Calculated properties

crystal  space group  case  functional  remark  result
Zn2CdS2Te  Imm2  -  r2SCAN+D3(BJ)  -  hole effective mass (harmonic mean over directions) 0.552 m_e
PbBi2Te4  -  sheet  DFT-PBE  -  hole effective mass (harmonic mean over directions) 0.333 m_e; average in-plane Young's modulus of the sheet 65.59 N/m
InScYN3  P3m1  -  DFT-PBEsol  doubtful  hole effective mass (harmonic mean over directions) 0.427 m_e
Sc2O2S  P63/mmc  +0.5% uniaxial strain along [1-100]  DFT-PBEsol  -  hole effective mass (harmonic mean over directions) 0.859 m_e; E(ε) − E(0) 0.144 meV/atom; uniaxial tensile stress (negative in compression) 0.843 GPa